Computed values

We ran PBEsol+U on Ba3CaTi4O12 (Im-3m) (remark: doubtful: it includes the strain energy of another functional's geometry) and found that its ΔH_mix relative to BaTiO3 (Pm-3m) and CaTiO3 (Pm-3m) is 7.170 meV/atom.